{"formula": "(010)-oriented Ba2SrWO6 surface", "sg": "C2/m", "case": "6.0 Å film", "xc": "rMS-RPBEl", "electron affinity (EA) [eV]": 1.57}
{"formula": "(100)-oriented Pb4CdTe5 surface", "sg": "C2/m", "case": "11.6 Å film", "xc": "PBEsol", "electron affinity (EA) [eV]": 4.09}
{"formula": "(010)-oriented MgCd2SSe2 surface", "sg": "Immm", "case": "11.0 Å film", "xc": "BLYP", "electron affinity (EA) [eV]": 4.28}
{"formula": "(010)-oriented Cs2AgVS4 surface", "sg": "Fddd", "case": "17.4 Å film", "xc": "r2SCAN", "electron affinity (EA) [eV]": 3.64}
{"formula": "(11-20)-oriented SrAg2Te2 surface", "sg": "P-3m1", "case": "6.9 Å film", "xc": "vdW-DF-C09", "electron affinity (EA) [eV]": 2.98}
{"formula": "(100)-oriented CsRbBi2S4 surface", "sg": "C2", "case": "19.6 Å film", "xc": "LDA", "electron affinity (EA) [eV]": 3.30}
{"formula": "(100)-oriented zinc silicate surface", "sg": "I-42m", "case": "9.4 Å film", "xc": "r2SCAN", "electron affinity (EA) [eV]": 5.05}
{"formula": "(110)-oriented tin disulfide surface", "sg": "I-42d", "case": "10.1 Å film", "xc": "MS0", "electron affinity (EA) [eV]": 4.83, "experimental value": "SnS2 (P-3m1): electron affinity = 4.2 eV"}
{"formula": "In3GaSe3S", "case": "two-dimensional structure", "xc": "r2SCAN", "remark": "doubtful", "electron affinity (EA) [eV]": 4.15}
{"formula": "PbMnBr4", "sg": "P2/m", "case": "two-dimensional structure, 3 layers", "xc": "HISS", "electron affinity (EA) [eV]": 3.46}
{"formula": "Ba2CuP2O8", "case": "(001) film, about 13 Å thick", "xc": "PBEsol", "remark": "not the ground state", "electron affinity (EA) [eV]": 4.53}
{"formula": "cadmium iodide", "case": "mercury replacing cadmium in a sheet, 1 in 12", "xc": "PBEsol", "electron affinity (EA) [eV]": 4.34}
{"formula": "WMoSSe3", "case": "neutral vacancy on the selenium sublattice (site 1 of 3) in a sheet, 36-atom cell", "xc": "r2SCAN+D3(BJ)-ATM", "remark": "doubtful", "electron affinity (EA) [eV]": 4.61}
{"formula": "LiVSe2", "sg": "R3m", "case": "(11-20) surface, 13.4 Å film", "xc": "r2SCAN", "electron affinity (EA) [eV]": 4.33}
{"formula": "ScSbSeTe2", "sg": "C2/m", "case": "two-dimensional structure, 1 layer", "xc": "r2SCAN+D3(BJ)+SOC", "electron affinity (EA) [eV]": 4.19}
{"formula": "(100)-oriented Li2BaGeO4 surface", "sg": "I-42m", "case": "13.4 Å film", "xc": "BEEF-vdW", "electron affinity (EA) [eV]": 3.22}
{"formula": "ZrBrCl", "case": "selenium replacing chlorine in a sheet, 8.33% Se", "xc": "HSE06", "remark": "doubtful", "electron affinity (EA) [eV]": 3.94}
{"formula": "(10-11)-oriented hexagonal diamond silicon surface", "case": "7.3 Å film, hydrogen-capped", "xc": "LDA", "electron affinity (EA) [eV]": 3.89}
{"formula": "(110)-oriented barium hexafluorosilicate surface", "sg": "Fm-3m", "case": "12.1 Å film", "xc": "r2SCAN", "electron affinity (EA) [eV]": 1.82}
{"formula": "(110)-oriented titanium monoselenide surface", "sg": "Pnma", "case": "7.5 Å film", "xc": "r2SCAN", "electron affinity (EA) [eV]": 3.82}
{"formula": "CdCl2-type cadmium bromide", "case": "two-dimensional structure, 3 layers", "xc": "LDA", "electron affinity (EA) [eV]": 4.67}
{"formula": "(110)-oriented SrReF6 surface", "sg": "Fm-3m", "case": "9.2 Å film", "xc": "HISS", "electron affinity (EA) [eV]": 3.51}
{"formula": "(001)-oriented Zn2ZrF8 surface", "sg": "C2/m", "case": "8.5 Å film", "xc": "r2SCAN", "electron affinity (EA) [eV]": 3.04}
{"formula": "(11-20)-oriented Ga3Al2N2As3 surface", "sg": "R3m", "case": "5.5 Å film", "xc": "PBEsol", "electron affinity (EA) [eV]": 4.57}
{"formula": "Nb2W2O11", "sg": "R-3m", "case": "two-dimensional structure, 1 layer", "xc": "rVV10", "electron affinity (EA) [eV]": 6.62}
{"formula": "(100)-oriented lithium zirconate surface", "sg": "Cmmm", "case": "8.4 Å film", "xc": "PBEsol", "electron affinity (EA) [eV]": 1.46}
{"formula": "(001)-oriented BaSnS3 surface", "sg": "Pnma", "case": "7.3 Å film", "xc": "r2SCAN", "electron affinity (EA) [eV]": 3.43}
{"formula": "germanium diiodide", "sg": "P6_3mc", "case": "two-dimensional structure, 2 layers", "xc": "MS0", "electron affinity (EA) [eV]": 3.62}
{"formula": "In8Te2Se3S3", "case": "nitrogen replacing selenium (site 3 of 3) in a sheet, 1 in 6", "xc": "r2SCAN", "remark": "doubtful", "electron affinity (EA) [eV]": 5.04}
{"formula": "(010)-oriented BaTeI surface", "sg": "Immm", "case": "16.2 Å film", "xc": "PBEsol+D3(BJ)", "electron affinity (EA) [eV]": 3.67}
{"formula": "(110)-oriented ZrNH surface", "sg": "F-43m", "case": "3.5 Å film", "xc": "PBEsol", "electron affinity (EA) [eV]": 2.51}
{"formula": "(100)-oriented zirconium disulfide surface", "sg": "P2_1/m", "case": "14.4 Å film", "xc": "HISS", "electron affinity (EA) [eV]": 4.61}